DFT results

According to the Bethe-Salpeter equation (on r2SCAN's bands, from G0W0's gap), layered LiCoO2 (R-3m) has a calculated optical gap (first bright exciton, based on the G₀W₀ band gap) of 2.49 eV.

At the the Bethe-Salpeter equation (on r2SCAN's bands, from G0W0's gap) level, wolframite InTaO4 (P2/c) shows a calculated optical gap (first bright exciton, based on the G₀W₀ band gap) of 5.30 eV.

According to the Bethe-Salpeter equation (on r2SCAN's bands, from G0W0's gap), SrAl4O7 (C2/c) has a calculated optical gap (first bright exciton, based on the G₀W₀ band gap) of 6.27 eV.

At the the Bethe-Salpeter equation (on r2SCAN's bands, from G0W0's gap) level, ordered Sn0.25Si0.75O2 (#154) (gap: G0W0) shows a calculated optical gap (first bright exciton, based on the G₀W₀ band gap) of 5.91 eV.